First-principles data

## bare W(110), reaction [C3H5O]* + Hf(NMe2)4 → NMe2* + [C3H5O]Hf(NMe2)3 (Hf(NMe2)4 = tetrakis(dimethylamido)hafnium) at a full inhibitor layer of acetone (bound by acetone → C3H5O* + ½ H2; 4.7 per nm²), 1.48 nm² cell
r2SCAN+rVV10 results
reacting Hf···O separation at the transition state: 2.04 Å
reacting Hf···N separation at the transition state: 2.53 Å
reacting N···W separation at the transition state: 3.12 Å

## pristine cubic TaN(100), distorted, reaction [C2H3O2]* + HfCl4 → Cl* + [C2H3O2]HfCl3* at a full inhibitor layer of acetic acid (bound by AcOH → C2H3O2* + ½ H2; 5.2 per nm²), 1.54 nm² surface unit cell
r2SCAN+rVV10 results
remark: the ideal slab's distortion is peculiar to this cell
reacting Hf···O separation at the transition state: 2.95 Å
reacting Cl···Ta separation at the transition state: 4.52 Å
reacting Hf···Cl separation at the transition state: 2.28 Å
reacting O···Ta separation at the transition state: 2.65 Å

## OH-terminated amorphous HfO$_{2}$ (6.7 OH nm⁻²), reaction [C8H17O3P]* + HfCl4 → Cl* + [C8H17O3P]HfCl3* at a full inhibitor layer of octylphosphonic acid (bound by OctPO3H2 + OH* → PC8H17O3* + H* + H2O; 5.0 per nm²), 1.19 nm² surface unit cell
r2SCAN+rVV10 results
remark: one patch of a glass that a learned potential made; the reference layer relaxed to a lower form
transition-state Hf-O distance of the reacting pairs, shorter of the two: 2.11 Å
longer reacting Hf–O bond distance at the saddle point: 3.16 Å
transition-state Cl-Hf distance of the reacting pairs, shorter of the two: 2.47 Å
longer reacting Cl–Hf bond distance at the saddle point: 3.22 Å

## wurtzite ZnO(0001) surface hydroxylated with 5.6 OH/nm² at bridging sites, reaction HfCl4 → HfCl3* + Cl* at a full inhibitor layer of (dimethylamino)trimethylsilane (bound by SiMe3(NMe2) + H* → SiC3H9* + C2H7N; 2.8 per nm²), less one molecule per cell,, 1.44 nm² surface unit cell
r2SCAN+rVV10 results
remark: the polar slab has an unscreened field
reacting Hf···O separation at the transition state: 2.03 Å
reacting Cl···Zn separation at the transition state: 2.40 Å
reacting Hf···Cl separation at the transition state: 3.36 Å
reacting O···Zn separation at the transition state: 3.12 Å

## clean Cu(111) surface, reaction HfCp(OMe)3 → Hf(C5H5)(OMe)2* + OMe* (HfCp(OMe)3 = (cyclopentadienyl)trimethoxohafnium) at a full inhibitor layer of acetylacetone (enol) (bound by Hacac → C5H7O2* + ½ H2; 2.7 per nm²), less one molecule per cell,, 1.48 nm² surface unit cell
r2SCAN+rVV10 results
remark: the inhibitors move aside, over an unknown barrier
reacting Hf···O separation at the transition state: 3.38 Å
reacting O···Cu separation at the transition state: 2.01 Å

## a-Si$_{3}$N$_{4}$ with 4.3 NH$_{2}$/nm² and 4.3 NH/nm², reaction [C6H5O]* + HfCl4 → Cl* + [C6H5O]HfCl3 at a full inhibitor layer of phenol (bound by phenol → C6H5O* + H*; 1.7 per nm²), 1.16 nm² surface unit cell
r2SCAN+rVV10 results
remark: one patch of a glass that a learned potential made; the slab has a lower form
reacting Hf···O separation at the transition state: 2.18 Å
reacting Cl···Si separation at the transition state: 2.29 Å
reacting Hf···Cl separation at the transition state: 2.66 Å
reacting O···Si separation at the transition state: 2.16 Å

## Cu2O(100) with 5.6 bridging OH per nm² (a model of copper's native oxide), reaction O-[C6H11]* + HfCl4 → O-HfCl3* + [C6H11]Cl at a full inhibitor layer of 3-hexyne (bound by hexyne + H* → C6H11*; 2.8 per nm²), 1.43 nm² cell
r2SCAN+rVV10 results
remark: an unconfirmed saddle
reacting Hf···O separation at the transition state: 1.91 Å
reacting C···O separation at the transition state: 2.23 Å
reacting Hf···Cl separation at the transition state: 3.53 Å